At the LDA level, In substituting for Sn (InSn) in ordered Sn0.125Si0.375Ge0.5 (Fmm2) (1 in 4) (remark: doubtful: it includes the strain energy of another functional's geometry) shows a substitution energy of 0.44 eV.
At the r2SCAN level, MoRuV (001) (P4/nmm) (9.2 Å film) shows a density of states within about 0.2 eV of the Fermi level of 0.723 states/eV per atom.
According to r2SCAN+rVV10, La2Sc4As2S (Cm) has a formation energy of -1.18 eV/atom.
According to PET-MAD-S 1.6+D3(BJ) (machine-learned potential), In substituting for Ge (InGe) in MgGeAs2 (magnesium germanium diarsenide) (I-42d) (1 in 8) has a substitution energy of -0.17 eV.